tetragonal NaAlSe2 [I-42d, tetragonal] / DFT-r2SCAN / density 3.298 g/cm³ / mean distance to the nearest neighbour 2.517 Å / lattice constant a 6.598 Å / lattice constant c 9.616 Å / mean distance from the Na site to its 4 nearest neighbours 2.897 Å
hexagonal VO2 [P63mc, hexagonal] / rVV10 / density 4.165 g/cm³ / mean distance to the nearest neighbour 1.952 Å / lattice constant a 2.909 Å / lattice constant c 9.023 Å / mean distance from the O site to its 3 nearest neighbours 1.952 Å; vs experiment: VO2 (P21/c): density 4.65 g/cm³
L12 Ni3Si, uniaxially strained by +2% along [110] / DFT-r2SCAN / density 8.083 g/cm³ / mean distance to the nearest neighbour 2.446 Å / shortest distance from Ni to its first shell of neighbours 2.446 Å / longest distance from Ni to its first shell of neighbours 2.499 Å / mean transverse strain -0.560 %; vs experiment: unstrained Ni3Si (cubic, Pm-3m): density 7.87 g/cm³ (calculated from X-ray lattice constants)
tetragonal LaAuZn2Ge [I4mm, tetragonal] / DFT-r2SCAN / density 8.880 g/cm³ / mean distance to the nearest neighbour 2.704 Å / lattice constant a 4.269 Å / lattice constant c 11.07 Å / mean distance from the La site to its 16 nearest neighbours 3.389 Å
MgAgSb [P63mc] / DFT-r2SCAN / density 6.209 g/cm³ / mean distance to the nearest neighbour 2.818 Å / lattice constant a 4.538 Å / lattice constant c 7.615 Å / mean distance from the Mg site to its 14 nearest neighbours 3.346 Å
tetragonal ordered InSb0.5As0.5 [I-42d, tetragonal] / DFT-r2SCAN / density 5.582 g/cm³ / mean distance to the nearest neighbour 2.702 Å / lattice constant a 6.339 Å / lattice constant c 12.63 Å / mean distance from the Sb site to its 4 nearest neighbours 2.826 Å
rhombohedral KTaF6 [R-3, rhombohedral] / DFT-PBEsol / density 2.936 g/cm³ / mean distance to the nearest neighbour 2.000 Å / lattice constant a 6.439 Å / lattice constant c 15.78 Å / mean distance from the K site to its 6 nearest neighbours 2.646 Å
tetragonal CdSnS2 [P4/mmm, tetragonal] / DFT-r2SCAN / density 5.509 g/cm³ / mean distance to the nearest neighbour 2.809 Å / lattice constant a 3.980 Å / lattice constant c 5.618 Å / mean distance from the Sn site to its 6 nearest neighbours 2.812 Å